DFT results

1. PtCuAg2 [P4mm]: MACE-MPA-0 (machine-learned potential) Voigt–Reuss–Hill shear modulus 41.37 GPa, Hill-averaged Young's modulus 110.9 GPa, elastic constant C11 188.6 GPa, elastic constant C12 61.96 GPa, elastic constant C13 102.4 GPa, elastic constant C33 133.7 GPa